{"compound": "Fr2KCdF6", "space_group": "I4/m", "method": "HSE06", "remark": "doubtful: the average over energy may be far from the value at the Fermi level itself, and can even change the other way", "near-Fermi-level density of states (DOS, window half-width ≈ 0.4 eV) [states/eV per atom]": 0.534}
{"compound": "BaSrCuO3", "space_group": "C2/c", "method": "LDA", "near-Fermi-level density of states (DOS, window half-width ≈ 0.4 eV) [states/eV per atom]": 0.136}
{"compound": "Cs2ZnCdAs2", "space_group": "P-4m2", "method": "HSE06", "calculated Eg [eV]": 0.62}
{"compound": "Sr2Pd2Ag", "space_group": "P4/mbm", "system": "(100) surface, 7.4 Å film", "method": "HSE06", "remark": "doubtful: it includes the strain energy of another functional's geometry", "specific surface energy [J/m2]": 0.67}
{"compound": "Cs3RbCd2Pb2", "space_group": "Pm", "system": "In substituting for Pb (site 2 of 2), 1 in 8", "method": "PBEsol", "calculated highest occupied to lowest unoccupied eigenvalue gap [eV]": 0.042}
{"compound": "GeSb4Se7", "space_group": "P-3m1", "system": "Se-site Br (site 3 of 4), 1 out of 28", "method": "HSE06", "remark": "doubtful: it includes the strain energy of another functional's geometry", "substitution energy [eV]": 0.24}
{"compound": "ZrMnPt2", "space_group": "I4/mmm", "method": "r²SCAN", "near-Fermi-level density of states (DOS, window half-width ≈ 0.4 eV) [states/eV per atom]": 0.554, "spin polarisation near the Fermi level [%]": -36.63, "largest atomic spin magnetic moment [Bohr magnetons]": 4.100}
{"compound": "Tl5BiTe4", "space_group": "C2/m", "method": "PET-MAD-S 1.6 (machine-learned potential)", "softest optical mode frequency at q = 0 (negative if unstable) [cm-1]": 24.71}
{"compound": "KMnSbI6", "space_group": "P312", "system": "(11-20) surface plane, thickness t = 11.3 Å", "method": "r²SCAN+rVV10", "remark": "doubtful: it includes the strain energy of another functional's geometry", "specific surface energy [J/m2]": 0.21}
{"compound": "CoNi4Cu3", "space_group": "P1", "method": "HSE06", "calculated Eg [eV]": 0.00}
{"compound": "LaWN2", "space_group": "C2/m", "method": "PBEsol", "remark": "doubtful: it relaxed to a cell whose proportions differ from the given one's by over 8%", "near-Fermi-level density of states (DOS, window half-width ≈ 0.4 eV) [states/eV per atom]": 0.335, "isotropic shear modulus μ (Hill approximation) [GPa]": 128.8, "Young's modulus (Voigt–Reuss–Hill average) [GPa]": 319.2, "Poisson's ratio from the Hill-averaged bulk and shear moduli": 0.239, "polycrystalline longitudinal sound velocity [km s⁻¹]": 6.014, "polycrystalline transverse sound velocity [km s⁻¹]": 3.520}
{"compound": "ordered HfS0.25Se0.75Te", "space_group": "Pm", "system": "Hf-site Lu (site 3 of 4), 1 out of 8", "method": "r²SCAN+D3(BJ)", "length of lattice vector a [Å]": 6.709, "b-axis lattice constant [Å]": 3.838, "unit-cell parameter c [Å]": 13.13, "mean dopant–neighbour distance over the 6 closest atoms [Å]": 2.821, "ΔV_atom/V_atom [%]": 0.518}
{"compound": "HfTi2Ru4Al", "space_group": "Pmmm", "method": "MACE-MPA-0 (machine-learned potential)", "volume [Å³ per atom]": 15.0}
{"compound": "Ge2Se3", "space_group": "R-3m", "system": "Se-site Sb (6-fold site), 1 out of 21", "method": "r²SCAN+rVV10", "length of lattice vector a [Å]": 3.722, "unit-cell parameter c [Å]": 28.10, "mean dopant–neighbour distance over the 6 closest atoms [Å]": 2.829, "ΔV_atom/V_atom [%]": 1.483}
{"compound": "Ti4Ru", "space_group": "R-3m", "system": "(10-10) surface plane, thickness t = 8.9 Å", "method": "r²SCAN", "near-Fermi-level density of states (DOS, window half-width ≈ 0.2 eV) [states/eV per atom]": 1.083}
{"compound": "Y2Zn2Al", "system": "(100) film, about 10 Å thick (on the ordered crystal's own axes), with Sc for the outermost Y", "method": "HSE12s", "near-Fermi-level density of states (DOS, window half-width ≈ 0.2 eV) [states/eV per atom]": 0.753}
{"compound": "cubic cadmium peroxide", "system": "neutral O vacancy, 24-atom supercell, Cd-rich conditions", "method": "PBEsol", "formation energy [eV]": -0.35}
{"compound": "Sr4N2BrI", "space_group": "R-3m", "system": "neutral Sr interstitial, 32-atom cell", "method": "r²SCAN+D4", "calculated largest energy gap near the Fermi level [eV]": 1.520, "calculated highest occupied to lowest unoccupied eigenvalue gap [eV]": 0.000}
{"compound": "PtTa2Te5Se", "space_group": "Cm", "method": "rVV10", "volume [Å³ per atom]": 27.7}
{"compound": "V2Nb2C3Si", "space_group": "P3m1", "system": "vanadium-site Ta (site 3 of 4), 8.33% Ta-doped", "method": "r²SCAN", "near-Fermi-level density of states (DOS, window half-width ≈ 0.4 eV) [states/eV per atom]": 0.518}
{"compound": "Ga5BAs6", "space_group": "P1", "system": "B-site Al, 1 out of 4", "method": "HSE06", "calculated largest energy gap near the Fermi level [eV]": 1.248, "calculated highest occupied to lowest unoccupied eigenvalue gap [eV]": 1.248}
{"compound": "CsZnI3", "space_group": "C2/m", "system": "(001) surface plane, thickness t = 12.3 Å", "method": "TASK", "calculated smallest direct gap [eV]": 4.937}
{"compound": "Ti4RuFe3", "space_group": "P4/mmm", "system": "(110) surface plane, thickness t = 6.3 Å", "method": "SevenNet-0 (machine-learned potential)", "specific surface energy [J/m2]": 1.92}
{"compound": "Ta3MoN4", "space_group": "P2/m", "system": "(110) surface plane, thickness t = 7.5 Å", "method": "PBEsol", "near-Fermi-level density of states (DOS, window half-width ≈ 0.2 eV) [states/eV per atom]": 0.493}